Calculated properties

Q: What does r²SCAN+rVV10 give for SnAgNa2Cl6 (#146)?
A: The d_NN(Sn–Cl) is 2.62 Å, the d_NN(Ag–Cl) is 2.66 Å and the d_NN(Na–Cl) is 2.75 Å.

Task: estimate the DFT (r2SCAN) result for Al7Zn5 (#25).
Answer: d_NN(Zn–Al) 2.75 Å and closest Al–Al contact distance 2.79 Å

Q: What does DFT (r2SCAN) give for Ga3Zn4AuBa2 (#115)?
A: The d_NN(Au–Zn) is 2.64 Å, the d_NN(Zn–Ga) is 2.64 Å and the d_NN(Ba–Zn) is 3.49 Å.

Q: What does DFT (r2SCAN) give for Mo2WV (#225)?
A: The d_NN(V–Mo) is 2.70 Å and the d_NN(W–Mo) is 2.70 Å.